Compound; Theory; Remark; Thermal conductivity at 100 K from Allen-Feldman theory [W m⁻¹ K⁻¹]; Thermal conductivity at 150 K from Allen-Feldman theory [W m⁻¹ K⁻¹]; Thermal conductivity at 200 K from Allen-Feldman theory [W m⁻¹ K⁻¹]; Thermal conductivity at 250 K from Allen-Feldman theory [W m⁻¹ K⁻¹]; Thermal conductivity at 400 K from Allen-Feldman theory [W m⁻¹ K⁻¹]; Thermal conductivity at 500 K from Allen-Feldman theory [W m⁻¹ K⁻¹]
amorphous Si75Mg25 oxide; r2SCAN+rVV10; "a learned potential made the glass; this method failed its lab check; its conductivities tend to be low"; 0.479; 0.676; 0.812; 0.908; 1.07; 1.13